Computed values

4H-silicon carbide, Si-on-C antisite paired with a vacant C site, lowest-energy configuration for each charge state / hybrid DFT (HSE06) (remark: its two charges lie on unlike sites or axes; a charge isn't stable at this strain; not checked against measurements) / transition level above the valence band top at +2% biaxial strain in the (001) plane (+1/0): 1.118 eV
ordered Hf₀.₅Zr₀.₅O₂ (Pc), substitutional W impurity at the Hf site paired with a vacant O site, ordered alloy, ground-state structure in each charge state / hybrid DFT (HSE06) (remark: the supercell may bias an open shell's anisotropy; it may have changed its form; not checked against measurements) / transition level above the valence band top at +2% biaxial strain in the (001) plane (+4/+3): 3.085 eV
corundum (alumina), substitutional Y impurity at the Al site paired with a substitutional Y impurity at the Al site, lowest-energy configuration for each charge state / hybrid DFT (HSE06) (remark: the supercell may bias an open shell's anisotropy; a charge isn't stable at this strain; not checked against measurements) / transition level above the valence band top at +2% biaxial strain in the (001) plane (0/-1): 7.672 eV
zinc oxide (ZnO), substitutional Ag impurity at the Zn site paired with a substitutional Li impurity at the Zn site, lowest-energy configuration for each charge state / hybrid DFT (HSE06) (remark: the pair may not be bound; it may have changed its form; not checked against measurements) / transition level above the valence band top at +2% biaxial strain in the (001) plane (-1/-2): 1.810 eV